Computed values

Formula  Symmetry  Method  Real part of the relative permittivity at 633 nm  Imaginary part of the dielectric function at 633 nm
hexagonal intermetallic MgAgAu₆  P6̄m2  DFT (r2SCAN)  -17  6.4
hexagonal intermetallic SrCaAu₄  P6/mmm  DFT (r2SCAN)  -4.8  12
tetragonal intermetallic Ti₃Ni₂Pd  P4/mmm  DFT (r2SCAN)  1.1  12
orthorhombic intermetallic FePd₃Pt₂  Cmmm  DFT (r2SCAN)  -16  27